Computed values

(310)-oriented NiAcSb surface (space group F$\bar{4}$3m), ISPIN = 1
functional: r2SCAN
specific surface energy: 0.82 J/m^2

Na$_2$V$_2$PO$_8$SF$_3$ (space group F222)
functional: r2SCAN+U
calculated density: 3.02 g/cc
energy above the convex hull of competing phases: 6 meV atom⁻¹

Ga$_3$ScO$_6$ (space group Ia$\bar{3}$)
functional: r2SCAN
magnetic moment: 0.00 μB/atom

PdCo$_4$S$_5$ (space group I$\bar{4}$)
functional: PBEsol
average volume per atom: 14.6 Å3/atom